Computed values

Ag₂Cu₃NiSn₂ (Pm, No. 6) | r²SCAN | average distance from the Ni site to its 12 nearest neighbors: 2.760 Å
GaNi₂Pd₈ (C2/m, No. 12) | GGA-PBEsol | average distance from the Ni site to its 12 nearest neighbors: 2.664 Å
CoFe₈Ni₃ (P2/m, No. 10) | GGA-PBEsol | average distance from the Ni site to its 12 nearest neighbors: 2.537 Å
Fe₂NbNi₈ (C2/m, No. 12) | GGA-PBEsol | average distance from the Ni site to its 12 nearest neighbors: 2.505 Å
Ni₂V₃ (C2/c, No. 15) | r²SCAN | average distance from the Ni site to its 12 nearest neighbors: 2.567 Å
RuNiCo4 (C2/m) | GGA-PBEsol | average distance from the Ni site to its 12 nearest neighbors: 2.519 Å
CoNi₃Pt₄ (C2/m, No. 12) | GGA-PBEsol | average distance from the Ni site to its 12 nearest neighbors: 2.633 Å
Ni₃Pd₄Sn₂ (C2/m, No. 12) | GGA-PBEsol | average distance from the Ni site to its 12 nearest neighbors: 2.711 Å
CoCu₂IrNi₂ (C2/m, No. 12) | GGA-PBEsol | average distance from the Ni site to its 12 nearest neighbors: 2.520 Å
Au₄Li₃Ni₂ (C2/m, No. 12) | GGA-PBEsol | average distance from the Ni site to its 12 nearest neighbors: 2.657 Å